Calculated properties

Within r2SCAN meta-GGA, Tm₃Os (space group Pnma) is found to have an intrinsic coherence length ξ0 from r²SCAN of 1398 nm, a defect-free London length λL with the r2SCAN functional of 113 nm, a λ⟨ω²⟩ of 43 meV² and an ω_log (r2SCAN) of 8.8 meV.